Formula & Space group & System & Functional & Remark & Result \\
\hline
HfO₂ (111) surface (monoclinic, bulk space group P21/c) & - & with water at a chemical potential of -1.0 eV from a free molecule's energy at 0 K, lowest termination found & r²SCAN+rVV10 & this method missed its lab check & surface energy 1.12 J/m² \\
PtAl & P2₁3, cubic & freestanding 1.71-nm-thick (100)-oriented thin film, 14 atomic layers, both faces Al/Pt-terminated and cut 0.92 Å above the next Al/Pt layer, 300 K, current along the more conductive in-plane <100> axis & PBEsol + non-self-consistent spin-orbit coupling on rescaled r²SCAN geometries & not checked against measurements & ballistic conductance per unit width 4.73 G₀/nm; ballistic conductance per unit area 0.215 ×10¹⁵ S/m²; Sharvin conductance per unit area relative to the bulk value 1.09; conductivity ratio σ/σ_bulk assuming equal, constant relaxation times 1.12 \\
Mo(110) with one threefold-site O atom per two top-layer Mo atoms (2×1 periodicity) & - & C atom (bonded to 2 H and 2 C; one of 2 alike) of intact adsorbed BuOH, coverage 0.89 per nm² & r²SCAN ΔSCF on r²SCAN+rVV10 geometries & its lab check passed, but had no case like this; the hole is probably overscreened in this small cell & C 1s core-level binding energy (CLBE, Fermi-level reference, aligned to one measured peak) 285.11 eV \\
dissociative electron capture by gaseous IrCl₃Br to give IrCl₂Br⁻ and atomic chlorine & - & - & ωB97M-V//ωB97X-D3(BJ) & not checked against measurements; a ground state's spin is unsure & thermochemical reaction threshold ΔE(0 K) -1.48 eV \\
bixbyite yttrium oxide & - & oxygen–yttrium divacancy (V_O–V_Y), in its lowest form at each charge & DD-r²SCAN & not checked against measurements & relaxation volume in charge state -1 with the Fermi level at the valence band maximum 7.1 Å3; relaxation volume for q = -1, EF at the CBM 2.4 Å3; lower bound over defect orientations of the formation energy change per unit tensile biaxial strain in the (001) plane, charge -1, Fermi level at VBM -95 meV/%; max. slope of formation energy vs. (001) biaxial tensile strain across orientational variants of the defect, q = -1, EF = VBM -52 meV/%; strain sensitivity of the defect formation energy under [110] uniaxial tensile stress, signed minimum over orientations (q = -1, Fermi level at VBM) -75 meV/%; max ∂E_form/∂ε for [110] uniaxial stress, tension positive, maximum taken over orientations, charge state q = -1, εF = VBM 33 meV/% \\
HCOOH on an a-InGaZnO₄ surface with an OH density of 6.9 nm⁻² & - & coverage 0.86 per nm², intact & r²SCAN+rVV10 & not checked against measurements; one small patch, and a learned potential made the glass; the surface is metastable, as it has a lower form & adsorption energy E_ads (negative = exothermic) -1.24 eV \\
an isolated pair of neutral K and Co atoms & - & lowest electronic state found & scalar-relativistic r²SCAN & - & HOMO level at 1.8 Å separation -3.55 eV; HOMO level at 2 Å separation -3.57 eV; HOMO level at 2.2 Å separation -3.34 eV; HOMO level at 2.4 Å separation -2.89 eV \\
the reaction CuO(Me-amd)* → CuO* + Me-amd* on Cu(111) & - & Me-amd: N,N'-dimethylacetamidinate & rev-vdW-DF2 & - & dTS(Cu-N), breaking bond 2.62 Å; imaginary frequency of the transition state (magnitude, rigid slab) 61 cm^-1; Bader charge on the adsorbate in the transition state (net) -1.12 e; zero-point energy correction to the forward activation energy -0.03 eV \\
D022 NbPd₃ & - & - & LAK & not checked against measurements & G/A (ballistic) across (001) 0.441 ×10¹⁵ S/m²; G/A (ballistic) across (100) 0.599 ×10¹⁵ S/m²; G/A (ballistic) across (110) 0.645 ×10¹⁵ S/m²; G/A (ballistic) across (101) 0.570 ×10¹⁵ S/m²; G/A (ballistic) across (111) 0.623 ×10¹⁵ S/m²; mean ballistic G/A, averaged over all planes 0.563 ×10¹⁵ S/m² \\
perovskite SrTiO₃ with 1 Ti replaced by Sc and 1 O by F in a supercell of 4 formula units & - & lowest arrangement found, stress-free, space group P1, pseudocubic axes a ≤ b ≤ c, single domain at 0 K and fixed strain & r²SCAN+rVV10 with PBEsol's Born charges and ε∞ & this method missed its lab check; functionals disagree on how polar it is; the cell is polar, so this may be a frozen ferroelectric's response; omits the quantum motion that keeps real SrTiO3 non-polar & average total (electronic + ionic) dielectric constant 103; a-axis static dielectric constant 132; b-axis static k value 93.1; static relative permittivity along the c axis 85.3 \\
anatase TiO2 with 3 Ga for Ti and 1 interstitial Ga in 12 formula units & - & lowest arrangement found, stress-free, space group P1, the ideal anatase cell's axes a ≤ b, single domain at 0 K and fixed strain & LDA & the same calculation in r2SCAN+rVV10 missed its lab check & secant permittivity along a between ±1 MV/cm 40.7; P(1 MV/cm) − P(0) along a in the stiffer sense 3.49 μC/cm2; energy storage density at 1 MV/cm along the a axis, in the stiffer sense 1.72 J/cm³; P(1 MV/cm) − P(0) along a in the softer sense 3.55 μC/cm2; energy storage density at 1 MV/cm along the a axis, in the softer sense 1.75 J/cm³ \\
gas-phase dissociative electron attachment e⁻ + Sn(NHMe)4 → Sn(NHMe)3⁻ + NHMe & - & - & r²SCAN-D4//ωB97X-D3(BJ) & not checked against measurements & thermochemical reaction threshold ΔE(0 K) 0.45 eV \\